First-principles data

[DFT-LDA] AlNb2MoW2 [C2/m] (remark: doubtful: it includes the strain energy of another functional's geometry): E_mix (ref. AlNb₂Mo₃ and AlNb₂W₃, both Cmmm) = 9.668 meV per atom